DFT results

When Al(iPr-amd)(C2H5)2 on the Al-terminated Ni2Al3(10-11) surface (iPr-amd: N,N'-diisopropylacetamidinate) is calculated with r²SCAN+rVV10//rev-vdW-DF2 (remark: the same calculation in rev-vdW-DF2 missed its lab check on binding energies; some starts fell apart, so it may be short-lived), the ΔG_ads (harmonic approximation, 200 °C, 10 Pa) is -0.10 eV, the ΔG_ads (harmonic approximation, 300 °C, 10 Pa) is 0.28 eV and the ΔG_ads (harmonic approximation, 400 °C, 10 Pa) is 0.66 eV.

We ran r²SCAN+rVV10//rev-vdW-DF2 on CHCCHCHCCH on Rh(100) (remark: the same calculation in rev-vdW-DF2 missed its lab check on binding energies) and found that its ΔG_ads (harmonic approximation, 200 °C, 10 Pa) is -5.78 eV, its ΔG_ads (harmonic approximation, 300 °C, 10 Pa) is -5.43 eV and its ΔG_ads (harmonic approximation, 400 °C, 10 Pa) is -5.10 eV.

We ran rev-vdW-DF2 on AlH2(CH3) adsorbate on NiAl(100), Al-terminated (remark: this method missed its lab check on binding energies) and found that its ΔG_ads (harmonic approximation, 200 °C, 10 Pa) is -1.47 eV, its ΔG_ads (harmonic approximation, 300 °C, 10 Pa) is -1.21 eV and its ΔG_ads (harmonic approximation, 400 °C, 10 Pa) is -0.96 eV.

We ran rev-vdW-DF2 on Al(Me-amd)I2 adsorbed on Al/Cu-terminated η2-CuAl(001) (axes b < c < a) (Me-amd: N,N'-dimethylacetamidinate) (remark: this method missed its lab check on binding energies) and found that its ΔG_ads (harmonic approximation, 200 °C, 10 Pa) is -1.00 eV, its ΔG_ads (harmonic approximation, 300 °C, 10 Pa) is -0.64 eV and its ΔG_ads (harmonic approximation, 400 °C, 10 Pa) is -0.28 eV.

We ran optB88-vdW//rev-vdW-DF2 on HCHO adsorbed on the Si/Ti-terminated Ti5Si3(0001) surface (remark: the same calculation in rev-vdW-DF2 missed its lab check on binding energies; the program warned about an electronic state) and found that its ΔG_ads (harmonic approximation, 200 °C, 10 Pa) is -1.84 eV, its ΔG_ads (harmonic approximation, 300 °C, 10 Pa) is -1.58 eV and its ΔG_ads (harmonic approximation, 400 °C, 10 Pa) is -1.32 eV.

We ran optB88-vdW//rev-vdW-DF2 on ZrCp2Cl2 adsorbed on Al-terminated D023-ZrAl3(110) (remark: the same calculation in rev-vdW-DF2 missed its lab check on binding energies) and found that its ΔG_ads (harmonic approximation, 200 °C, 10 Pa) is 0.25 eV, its ΔG_ads (harmonic approximation, 300 °C, 10 Pa) is 0.52 eV and its ΔG_ads (harmonic approximation, 400 °C, 10 Pa) is 0.78 eV.

When EtCpH/Ir(100) (EtCpH: 1-ethylcyclopentadiene) is calculated with RPBE//rev-vdW-DF2 (remark: the same calculation in rev-vdW-DF2 missed its lab check on binding energies), the ΔG_ads (harmonic approximation, 200 °C, 10 Pa) is 0.18 eV, the ΔG_ads (harmonic approximation, 300 °C, 10 Pa) is 0.49 eV and the ΔG_ads (harmonic approximation, 400 °C, 10 Pa) is 0.79 eV.

We ran RPBE//rev-vdW-DF2 on chd adsorbed on Al/Ru-terminated RuAl(110) (chd: 1,3-cyclohexadiene) (remark: the same calculation in rev-vdW-DF2 missed its lab check on binding energies) and found that its ΔG_ads (harmonic approximation, 200 °C, 10 Pa) is 0.62 eV, its ΔG_ads (harmonic approximation, 300 °C, 10 Pa) is 0.90 eV and its ΔG_ads (harmonic approximation, 400 °C, 10 Pa) is 1.17 eV.

When Zr(CH3O)(MeCp)2(CH3) adsorbed on Si-terminated ZrSi2(021) (axes c < a < b) is calculated with r²SCAN+rVV10//rev-vdW-DF2 (remark: the same calculation in rev-vdW-DF2 missed its lab check on binding energies), the ΔG_ads (harmonic approximation, 200 °C, 10 Pa) is -0.06 eV, the ΔG_ads (harmonic approximation, 300 °C, 10 Pa) is 0.25 eV and the ΔG_ads (harmonic approximation, 400 °C, 10 Pa) is 0.56 eV.

We ran optB88-vdW//rev-vdW-DF2 on the SiF2I2–MoSi2(110) adsorption system (tetragonal substrate, molybdenum/silicon surface termination) (remark: the same calculation in rev-vdW-DF2 missed its lab check on binding energies) and found that its ΔG_ads (harmonic approximation, 200 °C, 10 Pa) is -0.87 eV, its ΔG_ads (harmonic approximation, 300 °C, 10 Pa) is -0.61 eV and its ΔG_ads (harmonic approximation, 400 °C, 10 Pa) is -0.35 eV.

We ran rev-vdW-DF2 on AlF3 on Pt(111) (remark: this method missed its lab check on binding energies) and found that its ΔG_ads (harmonic approximation, 200 °C, 10 Pa) is 0.16 eV, its ΔG_ads (harmonic approximation, 300 °C, 10 Pa) is 0.39 eV and its ΔG_ads (harmonic approximation, 400 °C, 10 Pa) is 0.62 eV.

When the AlH2(N,N′-dimethylacetamidinato) adsorbate on Al/Sc-terminated Al3Sc(111) (Me-amd: N,N'-dimethylacetamidinate) is calculated with rev-vdW-DF2 (remark: this method missed its lab check on binding energies; some starts fell apart, so it may be short-lived), the ΔG_ads (harmonic approximation, 200 °C, 10 Pa) is 0.12 eV.

We ran r²SCAN+rVV10//rev-vdW-DF2 on SiBr2I2 adsorbate on Mo5Si3(110), Si-terminated (remark: the same calculation in rev-vdW-DF2 missed its lab check on binding energies) and found that its ΔG_ads (harmonic approximation, 200 °C, 10 Pa) is -1.01 eV, its ΔG_ads (harmonic approximation, 300 °C, 10 Pa) is -0.73 eV and its ΔG_ads (harmonic approximation, 400 °C, 10 Pa) is -0.46 eV.

We ran optB88-vdW//rev-vdW-DF2 on Ru(Me-amd)2(CO)2 adsorbed on Ru(0001) (Me-amd: N,N'-dimethylacetamidinate) (remark: the same calculation in rev-vdW-DF2 missed its lab check on binding energies) and found that its ΔG_ads (harmonic approximation, 200 °C, 10 Pa) is -2.61 eV, its ΔG_ads (harmonic approximation, 300 °C, 10 Pa) is -2.19 eV and its ΔG_ads (harmonic approximation, 400 °C, 10 Pa) is -1.76 eV.

We ran RPBE//rev-vdW-DF2 on Al(acac)(CH3)2 on the Mo(111) surface (acac: acetylacetonate) (remark: the same calculation in rev-vdW-DF2 missed its lab check on binding energies) and found that its ΔG_ads (harmonic approximation, 200 °C, 10 Pa) is 0.37 eV, its ΔG_ads (harmonic approximation, 300 °C, 10 Pa) is 0.71 eV and its ΔG_ads (harmonic approximation, 400 °C, 10 Pa) is 1.04 eV.

We ran r²SCAN+rVV10//rev-vdW-DF2 on CH3OH adsorbed on the Hf/N-terminated HfN(100) surface (remark: the same calculation in rev-vdW-DF2 missed its lab check on binding energies) and found that its ΔG_ads (harmonic approximation, 200 °C, 10 Pa) is 0.15 eV, its ΔG_ads (harmonic approximation, 300 °C, 10 Pa) is 0.39 eV and its ΔG_ads (harmonic approximation, 400 °C, 10 Pa) is 0.62 eV.